Simulation summary

| compound | space group | system | method | remark | result |
|---|---|---|---|---|---|
| MoC | P3m1 | biaxially strained by +3% in the (0001) plane, cell otherwise fixed | LDA | doubtful | energy relative to the unstrained structure 45.02 meV/atom |
| Hf₂TiNbN₄ | Cmmm | +1% biaxial strain parallel to (001) | SevenNet-0 (machine-learned potential) | - | energy relative to the unstrained structure 2.700 meV/atom; mean biaxial stress (tension positive) 3.889 GPa |
| Mn₂AuAl | Pmmm | -1.5% biaxial strain parallel to (001) | PET-OMat-S (machine-learned potential) | - | energy relative to the unstrained structure 3.720 meV/atom; mean biaxial stress (tension positive) -2.675 GPa |
| CrW3C2N2 | Fmm2 | -2.4% biaxial strain in the (001) plane | SevenNet-0 (machine-learned potential) | - | energy relative to the unstrained structure 19.77 meV/atom; mean biaxial stress (tension positive) -13.45 GPa |
| AgCuAu2Sn2 | Cmcm | +2.4% biaxial strain in the (001) plane | r2SCAN | doubtful | energy relative to the unstrained structure 7.902 meV/atom |
| ordered AlP₀.₈As₀.₂ | I4̄ | +2.4% uniaxial strain parallel to [001] | PBE+D3(BJ) | - | energy relative to the unstrained structure 3.131 meV/atom; tension-positive uniaxial stress 2.088 GPa |
| ilmenite-type MnSnO₃ | R3̄ | [112̄0], [0001] shear strain component = +0.75% | rigid-ion Morse (force field) | not the ground state | energy relative to the unstrained structure 0.110 meV/atom; shear stress σ_s 0.385 GPa |
| Hf2WTiO8 | Cmm2 | -2.4% uniaxial strain along [001] | PET-OMat-S (machine-learned potential) | - | energy relative to the unstrained structure 6.708 meV/atom; tension-positive uniaxial stress -7.339 GPa |